Computed values

r²SCAN+rVV10 run on hydroxylated monoclinic HfO2(-111), with 2.3 terminal OH and 2.3 bridging OH per nm², V atom (in Cl2OV; bonded to O and 2 Cl, and to 2 O of the surface) of the adsorbed product of the step O-H* + VOCl3 → O-VOCl2* + HCl, coverage 0.76 per nm² (remark: the product may have lower forms) finished: internuclear distance of the vanadium-oxygen bond = 1.66 angstrom, shortest V–Cl bond length = 2.19 angstrom, largest bonded V–Cl distance = 2.35 angstrom, distance from V to the nearest surface O atom = 1.68 angstrom, longest V–O bond length to the surface = 1.99 angstrom, height z (z = 0 at the top heavy atom of the adsorbate-free surface) = 0.6 angstrom